Computed values

[r2SCAN meta-GGA] skutterudite CoP₃: NN Co–P separation = 2.22 Å
[r2SCAN meta-GGA] La₂NiAl₄Ge₂ (I4/mmm): NN Ni–Al separation = 2.48 Å, NN Al–Ge separation = 2.74 Å, NN La–Ge separation = 3.08 Å
[r2SCAN meta-GGA] TiNbC₂ (P4/mmm): NN Nb–C separation = 2.20 Å, NN Ti–C separation = 2.20 Å
[r2SCAN meta-GGA] BiTiNbO6 (P1): NN Ti–O separation = 1.82 Å, NN Nb–O separation = 1.85 Å, NN Bi–O separation = 2.18 Å
[r2SCAN+rVV10] WMoTe4 (Cm): NN Mo–Te separation = 2.70 Å, NN W–Te separation = 2.70 Å
[r2SCAN+rVV10] Na₁₄Mg₂Te₉ (P3̄): NN Mg–Te separation = 2.82 Å, NN Na–Te separation = 3.08 Å
[r2SCAN+rVV10] MnGeS₄ (C2/m): NN Mn–S separation = 2.35 Å, NN Ge–S separation = 2.39 Å
[r2SCAN meta-GGA] majindeite (Mg₂Mo₃O₈): NN Mg–O separation = 1.89 Å, NN Mo–O separation = 2.00 Å